Simulation summary

monoclinic CuLaMgAsP [Cm] by PET-MAD-S 1.6 (machine-learned potential) → isotropic shear modulus μ (Hill approximation) 41.71 GPa, Hill-averaged Young's modulus 104.2 GPa, ω_max(Γ) of the simulation cell 350.1 cm^-1, energy of mixing ΔE_mix (reference states: MgLaCuP2 and MgLaCuAs2, both in space group P3m1) 3.944 meV atom⁻¹, Poisson's ratio νH in the Hill approximation 0.249, isotropic aggregate VP 4.927 km s⁻¹
CuSnSbSe3 [P21/m], (010) surface, 10.0 Å film by r2SCAN meta-GGA → E_vac − E_CBM 4.32 eV
monoclinic Al2InPAs2 [C2/m] by GGA-PBEsol → a-axis length 6.441 Å, unit-cell parameter b 11.62 Å, lattice constant c 3.671 Å, theoretical density 5.140 g/cm³, average nearest-neighbor distance 2.595 Å, avg. distance from In to its 6 NNs 2.766 Å
tetragonal Ga2AuSc3 [P4/mmm] by GGA-PBEsol (remark: doubtful) → near-Fermi-level density of states (DOS, window half-width ≈ 0.2 eV) 0.802 states/eV per atom
orthorhombic InLa2Ge [Amm2] by r2SCAN meta-GGA → near-Fermi-level density of states (DOS, window half-width ≈ 0.4 eV) 0.804 states/eV per atom
(0001) hexagonal Pt3Mn surface [P63/mmc], slab thickness = 4.5 Å by GGA-PBEsol (remark: doubtful) → near-EF spin polarization 3.46 %
Ca2RhN2 [I4/mmm], (001) surface, 6.1 Å film by GGA-PBEsol → γ_surf 0.88 J/m²
(10-10) hexagonal Ga3RhY2 surface [P63/mmc], slab thickness = 9.4 Å by PET-OMAD-S (machine-learned potential) → γ_surf 1.10 J/m²
monoclinic TaHf2TiSe8 [C2/m], substitutional Te impurity at the Se site (Te_Se) (next to 1 Hf and 2 Ta), site fraction 1/24 by HSE06+D3(BJ) (remark: doubtful: it includes the strain energy of another functional's geometry) → substitution energy E_sub 0.83 eV
rhombohedral tin diselenide [R-3m] by HSE06+D3 → a-axis length 3.812 Å, lattice constant c 19.44 Å, theoretical density 5.632 g/cm³, average nearest-neighbor distance 2.698 Å, mean layer spacing 6.480 Å [experiment: SnSe2 (trigonal, P-3m1): density = 6.01 g/cm³]
A15 PtMo3 by GGA-PBEsol → Poisson's ratio νH in the Hill approximation 0.351, isotropic aggregate VP 5.640 km s⁻¹, transverse elastic wave velocity in the polycrystal 2.700 km s⁻¹, elastic-constant Debye temperature TD 365.1 K
tetragonal BiSn2In9 [P4/mmm], neutral In on the Sn site (In_Sn), 24-site supercell, all Δμ = 0 relative to the elemental phases by r2SCAN meta-GGA → E_f -0.28 eV
triclinic Hg3Cd3Se2Te4 [P1], neutral interstitial H atom (H_i), 24-site supercell, all Δμ = 0 relative to the elemental phases by HSE06 hybrid DFT (remark: doubtful: it includes the strain energy of another functional's geometry) → E_f 1.23 eV
tetragonal Rh6VZr [P4/mmm], substitutional W impurity at the vanadium site (W_V), site fraction 1/4 by GGA-PBEsol → substitution energy E_sub 0.20 eV
orthorhombic Ta3B4 [Immm] by v2-sregTM → near-Fermi-level density of states (DOS, window half-width ≈ 0.4 eV) 0.271 states/eV per atom
Co2Ni3Cu2 [Cm] by BLYP → near-Fermi-level density of states (DOS, window half-width ≈ 0.4 eV) 1.085 states/eV per atom, near-EF spin polarization -61.60 %, largest local spin magnetic moment μ_spin 1.592 Bohr magnetons